{"formula": "cubic CoIrAl intermetallic", "sg": "#216", "case": "++− spin pattern", "xc": "GGA-PBEsol", "remark": "doubtful", "energy relative to the state initialized with parallel spins [meV per Co atom]": 132.7}
{"formula": "orthorhombic Ir5Co intermetallic", "sg": "#38", "case": "90° spiral spin structure", "xc": "GGA-PBEsol", "remark": "doubtful", "energy relative to the state initialized with parallel spins [meV per Co atom]": 6.078}
{"formula": "orthorhombic Ir3Co intermetallic", "sg": "#44", "case": "120° spiral spin structure", "xc": "HSE", "remark": "doubtful", "energy relative to the state initialized with parallel spins [meV per Co atom]": 5.858}
{"formula": "PdF2-type CoF2", "case": "two-up, two-down spin sequence", "xc": "r²SCAN-L", "remark": "doubtful: the cells may be in different spin or electronic states, so their differences needn't come from the stated change", "energy relative to the state initialized with parallel spins [meV per Co atom]": -123.1}
{"formula": "Ca2Co3Cd", "sg": "R-3m", "case": "spins 120° order", "xc": "r²SCAN", "remark": "doubtful", "energy relative to the state initialized with parallel spins [meV per Co atom]": 270.8}